First-principles data

Formula & Symmetry & Theory & Energy width of the hyperbolic regime [eV] & Chroma √(a*² + b*²) & CIE L* & a* & Colour coordinate b* & Minimum plasma energy over polarizations [eV] \\
\hline
thallium tantalum sulfide (Tl3TaS2) & #187 & r2SCAN+rVV10 & 0.00 & 16 & 80 & 3 & 15 & 2.25 \\
Ca5Sm2Rh intermetallic & #166 & r2SCAN meta-GGA & 0.00 & 7 & 77 & 3 & 6 & 2.93 \\
magnesium aluminum silicide (Mg2Al3Si5) & #6 & r2SCAN meta-GGA & 0.27 & 9 & 77 & -3 & -8 & 2.22 \\
NiRh3Si8 & Pm-3m & r2SCAN meta-GGA & 0.00 & 9 & 72 & 6 & 7 & 4.27 \\
CsCl-type YCu & - & r2SCAN+rVV10 & 0.00 & 8 & 68 & 6 & 5 & 5.40 \\
InSn4Sb7 & P21/m & r2SCAN+rVV10 & 0.00 & 0.0 & 94 & 0.00 & 0.0 & 4.05 \\
platinum sulfide (Pt3S2) & #71 & r2SCAN+rVV10 & 0.00 & 2 & 73 & -1 & 2 & 3.94 \\
TlIn & I41md & r2SCAN meta-GGA & 0.00 & 2 & 93 & -2 & 0.0 & 7.37 \\
MgIn intermetallic & #88 & r2SCAN meta-GGA & 0.00 & 2 & 91 & -1 & -2 & 3.81 \\
rock-salt LaTe & Fm-3m & r2SCAN meta-GGA & 0.00 & 28 & 54 & 15 & 24 & 4.95 \\
Ca5In6Al9 & R-3m & r2SCAN meta-GGA & 0.00 & 1 & 92 & -1 & 1 & 5.07 \\
LiHg2 & P6222 & r2SCAN meta-GGA & 0.00 & 7 & 89 & -1 & 7 & 5.07 \\